Computed values

At the r²SCAN level, the Fe-Co compound FeCo7 (space group Pmmm) shows a formation energy per atom of -0.03 eV atom⁻¹.